{"formula": "monoclinic hafnium oxide", "sg": "P21/c", "case": "carbon–carbon defect pair (C_O–C_O)", "xc": "r2SCAN meta-GGA", "remark": "C_O–C_O(+4) has rearranged away from the named sites; a level of C_O–C_O may be missing", "binding energy (positive if they attract) (C_O(+1) + C_O(+3) → C_O–C_O(+4)) [eV]": 4.13}